According to r2SCAN+rVV10, the ligand transfer F* + AlCl(CH3)2 → CH3* + AlFCl(CH3), which hands CH3 to a top La atom (originally bonded to 9 F; already with 2 CH3 in place of as many F) on LaF3(0001) (1.33 nm² cell) (remark: the ligand ends on another atom) has a product-state C-La distance between the atoms intended to bond of 3.73 angstrom.